Calculated properties

compound; space group; case; functional; remark; result
VN; P6̄m2, No. 187; Pt_V; optB86b-vdW on r2SCAN geometries; not checked against measurements; Pt impurity formation energy, referenced to bulk Pt and bulk V 6.10 eV
amorphous Ga-Zn oxide (Ga:Zn = 2:1); -; "Ga atom (bonded to 4 O; 3.58 Å from the defect) at an O vacancy with one H 3.0 Å away (charge -1; as H on metal; the missing O was bonded to 2 Ga and 2 Zn; the metals nearest to the vacant site are Ga at 1.1 Å, Ga at 1.7 Å, Zn at 2.5 Å, Ga at 3.2 Å and Zn at 3.4 Å)"; LAK on r2SCAN geometries; "such values missed their lab check; a learned potential made the glass; metals trap two of the electrons; includes a lasting rearrangement of the glass"; quadrupole interaction constant C_Q of the ⁷¹Ga nucleus 22.6 MHz
Ir(111) slab with a p(2×2) array of O adatoms in threefold fcc positions (¼ monolayer); -; F atom (bonded to Si, and to Ir of the surface) of intact adsorbed SiMe3F, adsorbed at an areal density of 0.98/nm²; r2SCAN ΔSCF on r2SCAN+rVV10 geometries; not checked against measurements; "core-level F 1s binding-energy shift (relative to F bonded to Si in gaseous SiMe3F, after adding the adsorbate-free surface's work function) -0.68 eV; initial-state part of the F 1s shift (relative to F bonded to Si in gaseous SiMe3F, after adding the adsorbate-free surface's work function) 1.87 eV; final-state (screening) part of the F 1s shift (relative to F bonded to Si in gaseous SiMe3F, after adding the adsorbate-free surface's work function) -2.55 eV"
Ru(C₂H₅)Cl₃(ads) → Ru(C₂H₄)Cl₃(ads) + H(ads) on RuAl(110) with mixed Al/Ru termination; -; -; harmonic transition-state theory on r2SCAN+rVV10//rev-vdW-DF2; "the same calculation in rev-vdW-DF2 missed its lab check on barriers; the slab's lower magnetic state isn't used"; "log10(k_f/s⁻¹) at 200 °C 9.1; log10(k_f/s⁻¹) at 300 °C 9.8; log10(k_f/s⁻¹) at 400 °C 10.2; log10 of the reverse rate coefficient in s⁻¹ per surface site at 300 °C, for unit coverages of the reacting species 6.2"
hydroxylated monoclinic HfO2(-111), with 2.3 terminal OH, 2.3 bridging OH and 2.3 H2O per nm²; -; reaction O-H* + Ta(NMe2)5 → O-Ta(NMe2)4* + HNMe2 (first ligand exchange), 1.31 nm² cell; r2SCAN+rVV10; "this method missed its lab check on barriers; the path ends above the lowest product, and the step's own rise may be far lower"; max(E_j − E_i) over all states i and later states j of the reaction path, including the desorbed state 0.74 eV
transition state of the gas-phase reaction MoH2Cp2 + Si(OH)(NH2)3 → MoH2(OSi(NH2)3)Cp + CpH; -; "singlet path; second reactant: a molecular model of a silanol on nitride; surface modeled: silicon nitride"; ωB97X-D3(BJ); another of the model's groups binds in the highest saddle, which may lie too low; "breaking molybdenum–carbon bond distance 2.77 Å; MBO of the breaking Mo–C bond 0.58; MBO of the breaking H–O bond 0.39"
wurtzite GaN; -; nearest-neighbor Mg_Ga–Ca_Ga pair, charge 0, spin 1, about C1 symmetry, nucleus: Ga with 4 N at 1.93 to 1.94 Å, 1.93 Å from the atom with the most spin; DFT-HSE06; the isotropic part lacks core polarization; "gallium-69 hyperfine parameter along the principal axis of weakest coupling -49.2 MHz; middle principal value of A(⁶⁹Ga) by magnitude -50.7 MHz; gallium-69 hyperfine parameter along the principal axis of strongest coupling -51.5 MHz"
B1 MgO in which 1 Mg atoms are replaced by Sc and 1 more by Li, in 16 formula units; -; lowest-energy arrangement identified, zero stress, space group I4/mmm; HSE06 on r2SCAN+rVV10 geometries; not checked against measurements; calculated E_g 6.73 eV